compound, space group, measured, functional, formation energy [eV/atom]
K2Co(SeO4)2·2H2O, P-1, -, r²SCAN+U, -1.3
cubic Al2Mg3Si3O12, Ia-3d, "formation enthalpy = -6285 kJ/mol (pyrope, 298.15 K)", DFT-r2SCAN, -3.1
monoclinic NiB2O4, C2/c, -, DFT-HSE06, -2.2
monoclinic Ba3CS, C2/m, -, DFT-r2SCAN, -1.0
Cu6InO8, Fm-3m, -, r²SCAN+U, -0.9
cubic TiBa4As4, P-43n, -, DFT-r2SCAN, -1.4
monoclinic Cs12GaGe4NbS18, Cm, -, r²SCAN+rVV10, -1.2
trigonal CrMnZnTe3, P3m1, -, r²SCAN+rVV10, -0.5